When Zn/Ti co-substituted wurtzite GaN with cation-site fractions of 16.7% Zn and 16.7% Ti ((0001) film, equibiaxial strain 0%, one SQS realization (Ga32Zn8Ti8N48), single polarization domain) is calculated with PBEsol (remark: the same calculation in r2SCAN+rVV10 missed its lab check), the piezoelectric modulus d33,f of a laterally clamped film along the surface normal is 3.16 pm/V.
We ran LDA on perovskite BaZrO3 (stress-free, space group I4/mcm, pseudocubic axes a ≤ b ≤ c) (remark: the same calculation in r2SCAN+rVV10 missed its lab check) and found that its soft TO mode frequency for E ∥ a is 112 cm^-1, its soft-mode frequency ω_s in the b direction is 112 cm^-1, its soft-mode frequency ω_s in the c direction is 124 cm^-1, its soft-mode share of the a-axis lattice permittivity is 0.55, its relative contribution of the soft mode to the lattice dielectric constant along b is 0.56 and its Δε_soft/ε_ion along c is 0.48.
We ran PBEsol (partly with r2SCAN force constants) + T-matrix and Boltzmann transport on silicon at the gallium position (Si_Ga) in α-Ga2O3 (#167) (q = +1, without phonon-carrier scattering, orientational average) (remark: the same calculation in r2SCAN missed its lab check on dopants that give free carriers; the defect's scattering is probably a little low) and found that its lattice thermal conductivity at 300 K for a defect concentration of 1 × 10¹⁷ cm⁻³ is 15.3 W m⁻¹ K⁻¹, its phononic thermal conductivity at 300 K with 1 × 10¹⁸ defects per cubic centimeter is 15.2 W m⁻¹ K⁻¹, its phononic thermal conductivity at 300 K with 1 × 10¹⁹ defects per cubic centimetre is 15.2 W m⁻¹ K⁻¹, its k_ph (300 K, defect conc. 1e20 cm⁻³) is 14.5 W m⁻¹ K⁻¹ and its lattice thermal conductivity κ_L (300 K, 1e21 defects/cm³) is 10.9 W m⁻¹ K⁻¹.
When an O vacancy with added 2 H near the interface of amorphous Al2O3 on amorphous InGaZn4O7 (5.2 Å into the amorphous Al2O3 from interface 1) is calculated with r²SCAN (remark: one site in one model; the passivant doesn't stay bonded at the defect; this method missed its lab check), the O–H separation at charge state +4 is 1.034 Å, the harmonic O–H stretching wavenumber in charge state +4 is 2404 cm^-1, the anharmonic O-H stretch LVM frequency, charge state +4 is 1732 cm^-1, the harmonic O-D stretching-mode wavenumber in the +4 charge state is 1750 cm^-1 and the anharmonic O-D stretch wavenumber at charge state +4 is 1384 cm^-1.
When the reaction [C12H28NSi]* + HfCl4 → Cl* + [C12H28NSi]HfCl3* at a full inhibitor layer of (dimethylamino)dimethyl(octyl)silane (bound by SiMe2(nOct)(NMe2) → SiC12H28N* + ½ H2; 1.3 per nm²) on bare Cu(111) (1.48 nm² cell, gas at 10 Pa) is calculated with transition-state theory on optB88-vdW//r2SCAN+rVV10 (remark: not checked against measurements; with estimated vibrations), the log10(k/s⁻¹) from the adsorbed state at 250 °C is 2.4.
When one Ag adatom on free-standing 1L 1H-MoS2 with one substitutional Re (Re_Mo) (at the transition state for crossing the sheet) is calculated with r2SCAN+rVV10, the atom-to-midplane distance of the sheet is 0.00 Å, the electrons lost by Ag according to Bader charge analysis is 0.17 e, the Ag magnetic moment (Hirshfeld) is 0.00 μB, the net spin moment is 0 μB, the d_min(Ag–S) is 2.37 Å and the d_min(Ag–Re) is 2.47 Å.
When the fluorine-on-oxygen substitutional defect in InGaZnO4 (amorphous, low density, 5.53 g/cm³) (first shell of the O site before the defect is introduced: Zn at 1.96 Å, In at 2.05 and 2.07 Å) is calculated with r²SCAN (remark: a learned potential made the glass; not checked against measurements; one site in one model), the reaction energy E_r for occupying the vacant O site from ½F2 (charge state going from 0 to +1, electron chemical potential at the CBM, negative if downhill) is -4.69 eV and the reaction energy E_r for occupying the vacant O site from ½F2 (charge state going from +2 to +1, electron chemical potential at the CBM, negative if downhill) is -5.13 eV.
We ran B2GP-PLYP-D3(BJ)//ωB97X-D3(BJ) on gas-phase OH⁺ formation via e⁻ + PtO(OH) → PtO + OH⁺ + 2e⁻ (remark: not checked against measurements; spin-contaminated) and found that its thermodynamic threshold energy at 0 K is 16.10 eV.
When a stack of MoSe2, WSe2 and WSe2 (bottom to top) in AbA BaB CbC stacking (stacking order: bottom → top, anions: uppercase, in-plane lattices: strained to match) is calculated with r2SCAN+rVV10 (remark: not checked against measurements), the net electron transfer from layer 1 to the overlying layer 2 is -1.11 ×10¹² cm⁻² and the net electron transfer from layer 2 to the overlying layer 3 is -1.33 ×10¹² cm⁻².
When the band of the Si-H stretch of SiH bonded to three Si (5 modes per cell) at the reacting site before the step Si-H* + Hf(NEtMe)4 → Si-Hf(NEtMe)3* + HNEtMe on H-passivated Si(111) surface with one H bonded to each top-layer Si (cell covering 1.2 square nanometres) is calculated with r2SCAN+rVV10, the minimum harmonic wavenumber among the band's modes is 2142 cm^-1 and the position of the band's highest-lying mode in the harmonic approximation is 2149 cm^-1.
We ran r²SCAN on interstitial oxygen at the (10-12) twin boundary in TaN (WC structure type) (one segregated atom for every 0.69 nm² of boundary) (remark: not checked against measurements) and found that its solute-induced change in the work of separation per solute atom in the Rice-Wang model, lowest-energy site on either fracture surface (negative = embrittling) is -2.24 eV, its areal change in separation energy caused by the solute, for the most favorable site on either fracture surface is -0.52 J/m^2 and its energy to transfer the solute from an interstitial site in bulk TaN to its most stable site on either fracture surface is -5.55 eV.
We ran binary-encounter-Bethe (BEB) theory on Hartree-Fock orbitals with an ωB97M-V threshold on gaseous PbH4 (name: lead tetrahydride) (remark: not checked against measurements; too low, as an outer core shell is left out) and found that its electron-impact total ionization cross section (TICS) at 12 eV is 0.434 Å², its electron-impact total ionization cross section (TICS) at 15 eV is 1.86 Å², its electron-impact total ionization cross section (TICS) at 20 eV is 3.61 Å², its electron-impact total ionization cross section (TICS) at 30 eV is 5.61 Å², its electron-impact total ionization cross section (TICS) at 50 eV is 6.53 Å² and its electron-impact total ionization cross section (TICS) at 70 eV is 6.34 Å².